| compound | symmetry | functional | result | experiment |
|---|---|---|---|---|
| Hf4Cd2O | C2/m | r2SCAN | volumetric mass density 12.18 g cm⁻³; energy above the convex hull of competing phases 118 meV per atom; cohesive energy 5.16 eV atom⁻¹; D(E_F) 0.68 per eV per atom | - |
| Ca2Rh3Si | R-3m, #166 | r2SCAN | volumetric mass density 6.76 g cm⁻³; energy above the convex hull of competing phases -13 meV per atom; cohesive energy 4.93 eV atom⁻¹; D(E_F) 0.43 per eV per atom | - |
| K5Sn2 | R-3m, #166 | r2SCAN+rVV10 | volumetric mass density 2.72 g cm⁻³; energy above the convex hull of competing phases 29 meV per atom; cohesive energy 1.84 eV atom⁻¹; D(E_F) 0.57 per eV per atom | - |
| Cr2O8ScTl | C2/m, #12 | r2SCAN+U | volumetric mass density 4.00 g cm⁻³; energy above the convex hull of competing phases -36 meV per atom | - |
| As2Mg2Zn | P3m1, #156 | r2SCAN | volumetric mass density 4.37 g cm⁻³; energy above the convex hull of competing phases 9 meV per atom | - |
| BiO4Zr | P2/c, #13 | r2SCAN | volumetric mass density 7.36 g cm⁻³; energy above the convex hull of competing phases 82 meV per atom; cohesive energy 5.56 eV atom⁻¹ | - |
| Ni6TaZr | P-6m2, #187 | r2SCAN | volumetric mass density 10.48 g cm⁻³; energy above the convex hull of competing phases 11 meV per atom; cohesive energy 5.58 eV atom⁻¹; D(E_F) 0.41 per eV per atom | - |
| ordered Mg0.8Cd0.2S | R3m, #160 | r2SCAN | volumetric mass density 2.65 g cm⁻³; energy above the convex hull of competing phases 29 meV per atom; cohesive energy 3.74 eV atom⁻¹ | - |
| alpha-NaMnO2 | C2/m | r2SCAN | volumetric mass density 4.25 g cm⁻³; energy above the convex hull of competing phases -59 meV per atom; cohesive energy 4.57 eV atom⁻¹ | NaMnO2 (β, Pmmn): density = 4.2 g/cm³ |
| Ti3W | P21/m, #11 | r2SCAN | volumetric mass density 8.09 g cm⁻³; energy above the convex hull of competing phases 69 meV per atom; cohesive energy 5.46 eV atom⁻¹; D(E_F) 1.42 per eV per atom | - |
| Sn2Te3 | Pnma, #62 | r2SCAN | volumetric mass density 6.01 g cm⁻³; energy above the convex hull of competing phases 38 meV per atom; cohesive energy 2.85 eV atom⁻¹ | - |
| NbSi | Cmcm, #63 | r2SCAN | volumetric mass density 6.55 g cm⁻³; energy above the convex hull of competing phases 40 meV per atom; cohesive energy 6.15 eV atom⁻¹; D(E_F) 0.51 per eV per atom | - |
| SbSn3Te2 | Pnma, #62 | r2SCAN | volumetric mass density 6.54 g cm⁻³; energy above the convex hull of competing phases 34 meV per atom; cohesive energy 2.96 eV atom⁻¹; D(E_F) 0.35 per eV per atom | - |
| Mg2Ga2SeS4 | P-3m1 | rev-vdW-DF2 | volumetric mass density 3.48 g cm⁻³; energy above the convex hull of competing phases 42 meV per atom | - |
| PbZrO3 (lead zirconate) | Amm2, #38 | r2SCAN | volumetric mass density 7.84 g cm⁻³; energy above the convex hull of competing phases 38 meV per atom; cohesive energy 6.09 eV atom⁻¹ | PbZrO3 (Pbam): density = 8.3 g/cm³ |
| HfTaN | P3m1 | PBEsol | volumetric mass density 14.71 g cm⁻³; energy above the convex hull of competing phases 73 meV per atom; D(E_F) 0.21 per eV per atom | - |
| Cu2GeTe3 (copper germanium telluride) | Imm2, #44 | r2SCAN+rVV10 | volumetric mass density 6.11 g cm⁻³; energy above the convex hull of competing phases 15 meV per atom; cohesive energy 3.40 eV atom⁻¹; D(E_F) 0.155 per eV per atom | Cu2GeTe3 (diamond type): density = 6.14 g/cm³ (experimental) |
| Ga3AlN4 | P3m1 | r2SCAN | volumetric mass density 5.45 g cm⁻³; energy above the convex hull of competing phases 5 meV per atom; cohesive energy 4.80 eV atom⁻¹ | - |
| CuLi | Fd-3m, #227 | r2SCAN | volumetric mass density 4.67 g cm⁻³; energy above the convex hull of competing phases 43 meV per atom; cohesive energy 2.73 eV atom⁻¹; D(E_F) 0.34 per eV per atom | - |
| AgBTe2 | I-42d | r2SCAN | volumetric mass density 6.39 g cm⁻³; energy above the convex hull of competing phases 176 meV per atom; cohesive energy 3.26 eV atom⁻¹ | - |
| Hf4N6Zr | Cmcm, #63 | r2SCAN | volumetric mass density 11.27 g cm⁻³; energy above the convex hull of competing phases 24 meV per atom; cohesive energy 7.37 eV atom⁻¹; D(E_F) 0.23 per eV per atom | - |
| SnGeSe2 | R3m | vdW-DF-cx | volumetric mass density 5.97 g cm⁻³; energy above the convex hull of competing phases 15 meV per atom | - |
| Ba2Si | Pnma | r2SCAN | volumetric mass density 4.34 g cm⁻³; energy above the convex hull of competing phases -42 meV per atom; cohesive energy 3.36 eV atom⁻¹ | - |
| CaLa3Si8 | P-4m2, #115 | r2SCAN | volumetric mass density 4.36 g cm⁻³; energy above the convex hull of competing phases 3 meV per atom; cohesive energy 4.90 eV atom⁻¹; D(E_F) 0.38 per eV per atom | - |